DFT-r2SCAN predicts that triclinic In₂F₃ (space group P1̄) has a Pugh ratio (K/G) of 2.44, a longitudinal elastic wave velocity (vl) of 3.12 km/s, a shear-wave speed cs of 1.61 km/s, an average sound velocity of 1.80 km/s, a Debye temperature of 203 K and a lower limit of lattice thermal conductivity of 0.51 W/(m·K).
DFT-r2SCAN predicts that Y7Pd2Se2 (space group Imm2) (remark: metallic, and in good metals electrons carry most of the heat) has a Pugh ratio (K/G) of 2.09, a longitudinal elastic wave velocity (vl) of 4.21 km/s, a shear-wave speed cs of 2.28 km/s, an average sound velocity of 2.54 km/s, a Debye temperature of 256 K and a lower limit of lattice thermal conductivity of 0.56 W/(m·K).
DFT-r2SCAN predicts that Na2B12H12 (space group P21/c) has a Pugh ratio (K/G) of 2.06, a longitudinal elastic wave velocity (vl) of 4.33 km/s, a shear-wave speed cs of 2.35 km/s, an average sound velocity of 2.62 km/s, a Debye temperature of 364 K and a lower limit of lattice thermal conductivity of 1.1 W/(m·K).
DFT-r2SCAN gives La5Pt2In (space group I4/mcm) (remark: metallic, and in good metals electrons carry most of the heat) a Pugh ratio (K/G) of 3.85, a longitudinal elastic wave velocity (vl) of 2.81 km/s, a shear-wave speed cs of 1.24 km/s, an average sound velocity of 1.40 km/s, a Debye temperature of 134 K and a lower limit of lattice thermal conductivity of 0.30 W/(m·K).
r2SCAN+U gives LiFe2F6 (space group P42nm) a Pugh ratio (K/G) of 2.28, a longitudinal elastic wave velocity (vl) of 5.74 km/s, a shear-wave speed cs of 3.02 km/s, an average sound velocity of 3.38 km/s, a Debye temperature of 449 K and a lower limit of lattice thermal conductivity of 1.3 W/(m·K).
DFT-r2SCAN predicts that monoclinic Ba₄Cu₂O₇ (space group P2₁/c) has a Pugh ratio (K/G) of 2.10, a longitudinal elastic wave velocity (vl) of 4.83 km/s, a shear-wave speed cs of 2.60 km/s, an average sound velocity of 2.91 km/s, a Debye temperature of 343 K and a lower limit of lattice thermal conductivity of 0.88 W/(m·K).
DFT-r2SCAN predicts that Ta2Ni2Au (space group P4/mbm) (remark: metallic, and in good metals electrons carry most of the heat) has a Pugh ratio (K/G) of 2.65, a longitudinal elastic wave velocity (vl) of 4.76 km/s, a shear-wave speed cs of 2.39 km/s, an average sound velocity of 2.68 km/s, a Debye temperature of 326 K and a lower limit of lattice thermal conductivity of 0.89 W/(m·K).
DFT-r2SCAN predicts that cubic Cr₂Rh (space group Fd3̄m) (remark: metallic, and in good metals electrons carry most of the heat) has a Pugh ratio (K/G) of 2.10, a longitudinal elastic wave velocity (vl) of 6.86 km/s, a shear-wave speed cs of 3.70 km/s, an average sound velocity of 4.13 km/s, a Debye temperature of 535 K and a lower limit of lattice thermal conductivity of 1.5 W/(m·K).